{"compound": "WReS₄", "space_group": "#8", "system": "2D sheet, 1L nanosheet", "method": "r²SCAN+D3(BJ)", "density of states within about 0.2 eV of the Fermi level [states/eV per atom]": 0.515}
{"compound": "SrPd2Bi2", "space_group": "P-1", "method": "hybrid DFT (HSE06)", "density of states within about 0.4 eV of the Fermi level [states/eV per atom]": 0.381}
{"compound": "Cu2HgSiS4", "space_group": "I-42m", "method": "MACE-MPA-0 (machine-learned potential)", "energy of formation [eV per atom]": -0.40}
{"compound": "VSe₂ (vanadium diselenide)", "system": "2D sheet", "method": "hybrid DFT (HSE06)", "ionization potential [eV]": 6.10}
{"compound": "MgAu₇Al₂", "space_group": "#139", "system": "(110)-oriented surface, 6.4-Å-thick slab", "method": "PET-MAD-S 1.6 (machine-learned potential)", "surface energy [J/m²]": 1.01}
{"compound": "LiTlPb₂O₆", "space_group": "#146", "system": "Sc-on-Pb substitution (Sc_Pb) (site 2 of 2), 1 of 8 replaced", "method": "DFT (r2SCAN)", "net spin moment of the cell [μB]": 1, "largest spin moment on one atom [μB]": 0.176}
{"compound": "CdAs₂ (cadmium diarsenide)", "space_group": "#92", "method": "DFT (r2SCAN)", "calculated band gap [eV]": 1.10, "observed": "CdAs2 (tetragonal, I4122): band gap 1.0 eV"}
{"compound": "FePtCu2", "space_group": "I-4m2", "method": "HSE03", "calculated band gap [eV]": 0.00}